At the PBEsol level, the (1 1 0) surface plane of cubic ZnAgPtSc [F-43m] (11.3-Å-thick slab) shows an E_vac − EF of 4.22 eV.
At the SOGGA level, the (1 1 0) surface plane of tetragonal Ni2CoFe2Mn [P4/mmm] (3.4-Å-thick slab) shows an E_vac − EF of 4.63 eV.
At the HSE06 level, a (11-20) surface slab of Al2LaGe2 (~8 Å thick, outermost La replaced by Mg) (remark: doubtful: this k-mesh is coarse for a metal) shows an E_vac − EF of 3.91 eV.
According to r2SCAN+D3(BJ)-ATM, the (0 1 0) surface plane of orthorhombic Mo3W2Nb [Cmmm] (4.7-Å-thick slab) has an E_vac − EF of 3.84 eV.
According to PBEsol, the (11-20) surface plane of rhombohedral Al4PtRu3 [R-3m] (4.2-Å-thick slab) has an E_vac − EF of 4.88 eV.
According to r2SCAN, the (1 0 0) surface plane of tetragonal CoRu3Sc4 [I4/mmm] (6.7-Å-thick slab) has an E_vac − EF of 4.09 eV.
According to r2SCAN+D3(BJ), a two-dimensional structure of monoclinic TaZr3Se8 [C2/m] (1-layer slab) has an E_vac − EF of 5.13 eV.
At the PBEsol level, the (10-10) surface plane of hexagonal AlYMg [P6_3/mmc] (13.1-Å-thick slab) shows an E_vac − EF of 3.58 eV.
At the HISS level, the (0 0 1) surface plane of orthorhombic GaAg6Au5 [Immm] (6.0-Å-thick slab) (remark: doubtful) shows an E_vac − EF of 4.48 eV.
According to r2SCAN, a (100) surface slab of AlZnCa (approximately 9 Å thick, indexed in the ordered unit cell, with Mg on the outermost Al sites) has an E_vac − EF of 3.69 eV.
According to PBEsol, the (10-10) surface plane of hexagonal CuNi3Y2 [P6_3/mmc] (4.4-Å-thick slab) has an E_vac − EF of 3.26 eV.
At the HSE06 level, the (1 0 0) surface plane of tetragonal Co8Rh [I4/mmm] (7.5-Å-thick slab) shows an E_vac − EF of 4.43 eV.